Calculated properties

According to r2SCAN on HSE06 geometries, the Au(Si)–Sn(Si) pair in c-silicon (charge +1, spin 1, about C3v symmetry, nucleus: Si with 4 Si at 2.35 to 2.36 Å, 7.72 Å from the atom with the most spin, mean of 6 alike) (remark: the ground state is unsure; the isotropic part lacks core polarization) has a ²⁹Si isotropic hf coupling (Axx + Ayy + Azz)/3 of -3.54 MHz and a ²⁹Si anisotropic hyperfine parameter b (with A∥ = a + 2b) of -1.07 MHz. According to DD-PBE0 on HSE06 geometries, Ni on Si's site in zinc-blende SiGe in F-43m (an ordered alloy, charge -1, spin 1/2, about Cs symmetry, nucleus: Si with 4 Ge at 2.39 to 2.41 Å, 3.94 Å from the atom with the most spin, mean of 2 alike) (remark: not the lowest state that a search found; not HSE06's ground state; the isotropic part lacks core polarization) has a ²⁹Si isotropic hf coupling (Axx + Ayy + Azz)/3 of -28.7 MHz and a ²⁹Si anisotropic hyperfine parameter b (with A∥ = a + 2b) of -4.11 MHz. At the PBEsol on HSE06 geometries level, the As(Si)–Mg(Si) pair in 4H-silicon carbide (4H polytype, charge 0, spin 1/2, on the quasi-cubic site of Si and the quasi-cubic site of Si, about C1 symmetry, nucleus: Si with 4 C at 1.87 to 1.89 Å, 1.87 Å from the atom with the most spin) (remark: the isotropic part lacks core polarization) shows a ²⁹Si isotropic hf coupling (Axx + Ayy + Azz)/3 of 16.2 MHz and a ²⁹Si anisotropic hyperfine parameter b (with A∥ = a + 2b) of 0.04 MHz. At the PBEsol on HSE06 geometries level, the C(Si)–Mg(Si) pair in beta-silicon nitride (charge -1, spin 1/2, about C1 symmetry, nucleus: Si with 4 N at 1.70 to 1.74 Å, 1.7 Å from the atom with the most spin) (remark: the isotropic part lacks core polarization) shows a ²⁹Si isotropic hf coupling (Axx + Ayy + Azz)/3 of 21.6 MHz and a ²⁹Si anisotropic hyperfine parameter b (with A∥ = a + 2b) of -0.91 MHz. According to PBEsol on HSE06 geometries, the C(N)–N(O) pair in sinoite (disilicon dinitride oxide) (charge -1, spin 1/2, about C1 symmetry, nucleus: Si with 1 O at 1.63 Å, 2 N at 1.72 to 1.74 Å and 1 C at 1.79 Å, 1.79 Å from the atom with the most spin) (remark: the isotropic part lacks core polarization) has a ²⁹Si isotropic hf coupling (Axx + Ayy + Azz)/3 of 29.4 MHz and a ²⁹Si anisotropic hyperfine parameter b (with A∥ = a + 2b) of -1.50 MHz. According to r2SCAN on HSE06 geometries, the C(O)–Si(Zr) pair in baddeleyite (zirconium dioxide) (charge -1, spin 1/2, on the O site with 4 Zr at a mean 2.21 Å, about C1 symmetry, nucleus: Si with 3 O at 1.66 to 1.73 Å and 1 C at 1.86 Å, part of the defect, 1.86 Å from the atom with the most spin) (remark: this charge is never the stable one; the isotropic part lacks core polarization) has a ²⁹Si isotropic hf coupling (Axx + Ayy + Azz)/3 of 44.4 MHz and a ²⁹Si anisotropic hyperfine parameter b (with A∥ = a + 2b) of -1.48 MHz. At the HSE06 level, B on Si's site next to Hf on Si's site in α-quartz SiO2 in P3221 (charge 0, spin 1/2, about C1 symmetry, nucleus: Si with 4 O at 1.60 to 1.65 Å, 3.02 Å from the atom with the most spin) (remark: the isotropic part lacks core polarization) shows a ²⁹Si isotropic hf coupling (Axx + Ayy + Azz)/3 of 14.0 MHz and a ²⁹Si anisotropic hyperfine parameter b (with A∥ = a + 2b) of -0.61 MHz. According to HSE06, vanadium at the Hf position in tetragonal HfSiO4 (hafnium orthosilicate) in #141 (charge -2, spin 3/2, about C2v symmetry, nucleus: Si with 4 O at 1.61 to 1.63 Å, 2.73 Å from the atom with the most spin) (remark: the isotropic part lacks core polarization) has a ²⁹Si isotropic hf coupling (Axx + Ayy + Azz)/3 of -1.59 MHz and a ²⁹Si anisotropic hyperfine parameter b (with A∥ = a + 2b) of -0.69 MHz.